First-principles data

## LaAlO3 (lanthanum aluminium oxide) in C2/m
PBEsol results
ω_max(Γ) of the simulation cell: 684.2 cm-1

## Nb5Se4 in I4/m, neutral niobium vacancy defect (12-fold site), periodic cell with 27 atoms
PBEsol results
density of states within about 0.4 eV of the Fermi energy: 0.556 states/eV per atom

## wurtzite ZnO in P63mc, (10-10) surface, 5.6 Å film
PBEsol results
mean nearest-neighbour (NN) spacing: 1.877 Å
z_max − z_min of the slab's atomic positions: 3.826 Å
shortest interatomic distance: 1.855 Å

## B20 chromium monosilicide, neutral hydrogen at an interstitial site, periodic cell with 32 atoms
PBEsol results
largest displacement of a host atom: 0.083 Å

## Ag2BiO3 in Pc, neutral silver vacancy defect (site 1 of 4), 24-atom simulation cell, with respect to the elemental phases
PBE results
remark: doubtful: it includes the strain energy of another functional's geometry
E_form: 0.58 eV

## WMoSe3Te in P2/m
MACE-MPA-0+D3(BJ) (machine-learned potential) results
cell volume per atom: 21.7 Å^3/atom

## Mg4P2Se in P4/mmm
PBE+D3(BJ) results
density of states within about 0.4 eV of the Fermi energy: 0.380 states/eV per atom

## AlAs2Bi2Ga3 in Pm
PBE+D3(BJ) results
density of states within about 0.4 eV of the Fermi energy: 0.113 states/eV per atom

## C2TaTi in P4/mmm
optB88-vdW results
density of states within about 0.2 eV of the Fermi energy: 0.303 states/eV per atom
average Fermi velocity: 6.680 10⁵ m/s

## N2TiZr in Pmmn
PBE results
formation energy per atom: -1.70 eV per atom

## SeTeZn2 in P3m1, phosphorus incorporated on the tellurium sublattice, substituted fraction x = 1/9
PBEsol results
ΔE_sub: 0.77 eV

## GeNiSi2Ti2 in C2
PBEsol results
remark: doubtful: the cell and its end members may not have kept one structure
formation energy referenced to the C2 phases of Ti2GeSi3 and Ti2GeNi3: 136.9 meV atom⁻¹

## AsGa2InP2(010) surface in Imm2, d_slab = 12.0 Å
PBEsol results
ionization energy: 5.03 eV

## Cd3S2Se in P3m1, (11-20) surface, 4.3 Å film
rev-vdW-DF2 results
remark: doubtful: it includes the strain energy of another functional's geometry
surface formation energy: 0.39 J/m2

## AlAsBiGa(11-20) surface in R3m, d_slab = 6.5 Å
LDA results
workfunction: 4.84 eV

## 6H-zinc monosulfide
PET-MAD-S 1.6+D3(BJ) (machine-learned potential) results
formation energy per atom: -1.06 eV per atom
experiment: ZnS (phase not stated): formation enthalpy = -48.5 kcal/mol (298 K)

## C14 HfOs2
r2SCAN results
density of states within about 0.4 eV of the Fermi energy: 0.845 states/eV per atom

## O9Pb3Ti2Zr in P4mm, antimony incorporated on the lead sublattice (site 1 of 3), substituted fraction x = 1/6
PBEsol results
calculated max. energy gap near E_F: 1.910 eV
calculated gap between the highest occupied and lowest unoccupied levels: 0.000 eV

## NbSSe in R3m
optB88-vdW results
remark: doubtful: it includes the strain energy of another functional's geometry
formation energy per atom: -1.05 eV per atom

## rock-salt sodium bromide(001) surface in Fm-3m, d_slab = 5.9 Å
PET-MAD-S 1.6+D3(BJ) (machine-learned potential) results
surface formation energy: 0.26 J/m2
experiment: surface energy = 0.178 J/m² ((001) face, extrapolated to 0 K, cleavage or contact angle)

## MoSe2 (molybdenum(IV) selenide), neutral molybdenum-on-selenium antisite defect in a sheet, 36-atom simulation cell, biaxially strained in-plane by -1%
PBE results
remark: doubtful
ionization energy: 4.67 eV

## GeI2LaY in R3m
HSE06 results
calculated energy band gap: 0.64 eV

## WO3 (tungstia) in Pm-3m, neutral copper at an interstitial site, periodic cell with 32 atoms
PBEsol+U results
remark: doubtful
total magnetic moment per cell: 0.001 μ_B
maximum local spin moment: 0.000 μ_B

## Co2ZrSi2 in I4/mmm, neutral Zr-on-Co antisite, 25-atom cell, from the pure elements
revPBE results
remark: doubtful: it includes the strain energy of another functional's geometry
E_form: 3.44 eV

## GaInSe2 in P-3m1, sheet, 3 layers thick
LDA results
remark: doubtful
electron affinity χ: 4.86 eV

## Sc3B2Al3N8 in Pm
mBJ results
hole effective mass (harmonic mean over directions): 1.440 m_e

## AlN (aluminium nitride), (001) film, about 10 Å thick, with indium in place of the outermost aluminum
r2SCAN+rVV10 results
electron affinity χ: 1.56 eV

## Cu3Mg2Zn in R-3m, cadmium incorporated on the zinc sublattice, substituted fraction x = 1/4
rev-vdW-DF2 results
remark: doubtful: it includes the strain energy of another functional's geometry
ΔE_sub: 0.56 eV

## HfZrGe2O8 in I-4
revPBE results
electron effective mass m*: 0.74 m_e

## AgCuIn4 in I422, platinum incorporated on the silver sublattice, substituted fraction x = 1/4
PET-OMAD-S (machine-learned potential) results
ΔE_sub: -1.29 eV

## GeN4SiSn in I2_12_12_1
PBE results
electron effective mass m*: 0.24 m_e

## LaSi2Ti(100) surface in Pmn2_1, d_slab = 7.5 Å
PBEsol results
surface formation energy: 1.24 J/m2